Experimentally, LiBO2 (phase not stated) has a density of 2.18 g/cm³ (298 K, monoclinic).
Q: What does r²SCAN+rVV10 give for LiBO2 (space group I-42d)?
A: The density is 2.92 g/cm³, the energy above competing phases is -42 meV/atom and the cohesive energy is 6.01 eV/atom.

Task: estimate the r2SCAN meta-GGA result for MnNiCu (space group Imm2).
Answer: volume 12 Å³/atom

Task: estimate the DFT-LDA result for CoSn17Se35F (space group Cm).
Answer: density 6.23 g/cm³

Q: What does r2SCAN meta-GGA give for orthorhombic FeSnSb (space group Fmmm)?
A: The net moment is 0.8 μB/atom.

Task: estimate the r²SCAN+rVV10 result for tetragonal GdSbO2Br2 (space group P4mm).
Answer: theoretical least direct gap 2.62 eV

Q: What does r2SCAN meta-GGA give for monoclinic RaPdP (space group P2_1/c)?
A: The density is 7.58 g/cm³, the energy above competing phases is -104 meV/atom and the cohesive energy is 3.98 eV/atom.

Q: What does r2SCAN meta-GGA give for BeWN2 (space group P63/mmc)?
A: The net moment is 0.0 μB/atom.

Task: estimate the r²SCAN+rVV10 result for tetragonal Sc2Pt2Hg (space group P4mm).
Answer: energy of formation -1.0 eV/atom

Task: estimate the r2SCAN meta-GGA result for orthorhombic Nd4Ni2PbSb3 (space group Pmm2).
Answer: volume 27 Å³/atom

Task: estimate the PBEsol result for MgO: MgO with 2 B and 1 H added, and 2 Mg removed, in charge state +1, structure 8bcfa3.
Answer: energy from the start -1.97 eV

Q: What does HSE06 hybrid DFT give for monoclinic MgSiI4 (space group P2/c)?
A: The theoretical least direct gap is 2.93 eV.

Experimentally, Li2ZnGeS4 (α, orthorhombic) has a density of 2.922 g/cm³ (calculated from X-ray cell).
Q: What does r2SCAN meta-GGA give for monoclinic Li2ZnGeS4 (space group Pc)?
A: The density is 2.90 g/cm³, the energy above competing phases is -24 meV/atom and the cohesive energy is 3.58 eV/atom.

Task: estimate the r2SCAN meta-GGA result for tetragonal Mg2Ni4Cu2B (space group I4/mmm).
Answer: energy of formation -0.2 eV/atom

Q: What does HSE06 hybrid DFT give for spinel ZnGa2O4?
A: The theoretical band gap is 4.4 eV.

Q: What does r²SCAN+rVV10 give for tetragonal CaInAlTe4 (space group P4/nbm)?
A: The net moment is 0.0 μB/atom.

Q: What does r²SCAN+rVV10 give for the (110) surface of BaCuN (space group I4/mmm)?
A: The work function is 1.8 eV.

Q: What does r²SCAN+rVV10 give for tetragonal Zn3Te2Br2 (space group P-4m2)?
A: The net moment is 0.0 μB/atom.

Task: estimate the HSE06 hybrid DFT result for trigonal CaBe2As2 (space group P-3m1).
Answer: theoretical least direct gap 2.15 eV

Q: What does r2SCAN meta-GGA give for trigonal Ta2CSb2 (space group P-3m1)?
A: The density is 10.43 g/cm³, the energy above competing phases is 89 meV/atom, the cohesive energy is 6.05 eV/atom and the states at Fermi level is 0.40 per eV per atom.

Q: What does r²SCAN+rVV10 give for tetragonal ordered GaSb0.5P0.5 (space group I-42d)?
A: The density is 5.09 g/cm³, the energy above competing phases is 34 meV/atom and the cohesive energy is 3.43 eV/atom.

Task: estimate the r²SCAN result for Zn-doped GaAs (10^19.3 cm⁻³) grown at 1000 °C with an anion share of 0.68.
Answer: log10 of the holes per cm³ 19.30, log10 of the compensating charge per cm³ 15.35, log10 of the solubility per cm³ 20.82 and supersaturation -0.910 eV

Q: What does r²SCAN+rVV10 give for tetragonal LiYTe2 (space group I4_1/amd)?
A: The energy of formation is -1.5 eV/atom.

Task: estimate the PBE-D4 result for H-form Si-AlPO4 (ATO).
Answer: binding of NH3 125 kJ/mol, binding of H2O 78.5 kJ/mol, binding of PH3 68.4 kJ/mol and largest sphere that passes 4.5 Å

Task: estimate the GGA-PBE result for trigonal BaLaAu2Ge2 (space group P-3m1).
Answer: net moment 0.0 μB/atom